DFT results

1. CdMgO<sub>6</sub>Zn<sub>4</sub> [C2/m]: PBEsol volume 10.3 Å³/atom
2. RaS<sub>3</sub>Sr<sub>2</sub> [P-3m1]: PBEsol formation energy -2.11 eV/atom
3. CoGaIrSc (110) surface [F-43m], 12.9 Å thick film: r2SCAN (remark: doubtful: the cells may be in different spin or electronic states, so their differences needn't come from the stated change) work function 4.26 eV
4. Co2Pt2Cu [Imm2]: r2SCAN volume 13.1 Å³/atom
5. Zn3SnSi2O9 [C2]: r2SCAN energy of mixing from ZnSiO3 and ZnSnO3 in the Amm2 structure -7.849 meV/atom
6. AlAs<sub>2</sub>Ga<sub>3</sub>Sb<sub>2</sub> (010) surface [Cm], 4.2 Å thick film: r2SCAN ionization potential 5.36 eV
7. IrSi<sub>2</sub>Ti<sub>2</sub> (100) surface [P4/mbm], 12.2 Å thick film: r2SCAN mean distance to the nearest neighbour 2.471 Å, distance between the film's outermost nuclei 11.17 Å, shortest distance between two atoms 2.336 Å
8. Sb<sub>6</sub>Se<sub>4</sub>Te<sub>5</sub> [C2/m], 2D sheet, 1L nanosheet: LDA electron affinity 4.66 eV
9. AgCd<sub>2</sub>InS<sub>4</sub> [I-42m], substitutional titanium on the indium site (Ti<sub>In</sub>), 1 out of 5: HSE03 calculated widest gap near the Fermi level 1.028 eV, calculated gap between filled and empty levels 0.753 eV, net spin moment of the cell 1 μB, largest spin moment on one atom 0.825 μB
10. K<sub>2</sub>Sn<sub>3</sub>Te<sub>5</sub> (010) surface [C2/m], 9.0 Å thick film: PBEsol+D3(BJ) electron affinity 4.13 eV
11. S<sub>4</sub>SnZr [C2/c], 2D sheet, 1L nanosheet: rev-vdW-DF2 ionization potential 6.86 eV
12. KAuCl2 [P63/mmc], (11-20) surface, 5.0 Å film: HSE06 calculated band gap 5.03 eV
13. Cl<sub>2</sub>F<sub>4</sub>LuY [I4/mmm]: AM05 (remark: doubtful: it includes the strain energy of another functional's geometry) energy of mixing from YLuF6 and YLuCl6 in the Fm-3m structure -8.392 meV/atom
14. As<sub>2</sub>In<sub>3</sub>P [Imm2]: LAK (remark: doubtful: it includes the strain energy of another functional's geometry) formation energy -0.44 eV/atom
15. Al<sub>4</sub>C<sub>4</sub>Nb<sub>7</sub>Ti [P3m1], substitutional germanium on the carbon site (Ge<sub>C</sub>) (site 2 of 4), doped with 25% germanium: r²SCAN+SOC density of states within about 0.4 eV of the Fermi level 0.439 states/eV per atom
16. Ag<sub>2</sub>O<sub>4</sub>SiZn [Pc], substitutional arsenic on the zinc site (As<sub>Zn</sub>), 1 out of 4: HSE06 (remark: doubtful: it includes the strain energy of another functional's geometry) substitution energy 3.16 eV
17. Al<sub>3</sub>AsSb<sub>2</sub> [I-4m2]: HSE06 calculated widest gap near the Fermi level 1.669 eV, calculated gap between filled and empty levels 1.669 eV
18. AcNaPb2S4 [I-4m2]: HSE06 volume 26.7 Å³/atom
19. O<sub>2</sub>PdRa [Cmcm], substitutional selenium on the oxygen site (Se<sub>O</sub>), 1 out of 16: HSE06 calculated widest gap near the Fermi level 2.232 eV, calculated gap between filled and empty levels 2.232 eV
20. IrLaSn<sub>3</sub> (100) surface [I4mm], 7.1 Å thick film: HSE12s calculated band gap 0.00 eV
21. GdLaO2 [R-3m]: PBEsol density of states within about 0.4 eV of the Fermi level 0.515 states/eV per atom, spin polarisation near the Fermi level -25.92 %, largest spin moment on one atom 6.691 μB
22. CaInO2Cl [C2/m], neutral O vacancy (next to 1 Ca and 3 In), 30-atom cell, from the pure elements: optB86b-vdW (remark: doubtful: it includes the strain energy of another functional's geometry) formation energy 4.15 eV
23. Al<sub>2</sub>PZr<sub>6</sub> (10-10) surface [P-62m], 6.5 Å thick film: HSE06 density of states within about 0.2 eV of the Fermi level 1.067 states/eV per atom
24. CMgTi<sub>2</sub> [R3m]: LDA density of states within about 0.2 eV of the Fermi level 0.731 states/eV per atom, mean Fermi velocity 2.585 10⁵ m/s
25. Ge<sub>4</sub>Ta<sub>3</sub>Ti<sub>3</sub> [C2], substitutional silicon on the germanium site (Si<sub>Ge</sub>) (site 2 of 3), 1 out of 12: BLYP (remark: doubtful: it includes the strain energy of another functional's geometry) substitution energy -0.51 eV
26. As<sub>3</sub>BaMn<sub>3</sub> (10-10) surface [P6<sub>3</sub>/m], 15.0 Å thick film: r2SCAN magnetic moment 1.69 μB/atom
27. MoSe<sub>8</sub>TaW<sub>2</sub> [Pmm2]: r²SCAN+D3(BJ) volume 20.9 Å³/atom
28. AgSSrTe<sub>2</sub>Y (010) surface [Cmcm], 7.1 Å thick film: HSE06 ionization potential 4.24 eV
29. SnZr<sub>3</sub> [Cmcm]: PBEsol density of states within about 0.2 eV of the Fermi level 0.967 states/eV per atom
30. CdMgTe<sub>4</sub>Zn<sub>2</sub> [P3m1]: r2SCAN calculated smallest direct gap 1.638 eV
31. Al<sub>4</sub>As<sub>3</sub>Sb [Amm2], neutral aluminum vacancy (V<sub>Al</sub>) (site 2 of 5), relative to the pure elements, supercell of 48 atoms: HSE06 (remark: doubtful: it includes the strain energy of another functional's geometry) formation energy 3.75 eV
32. Al<sub>3</sub>GaSb<sub>4</sub> [Amm2]: HSE06 calculated widest gap near the Fermi level 1.151 eV, calculated gap between filled and empty levels 1.151 eV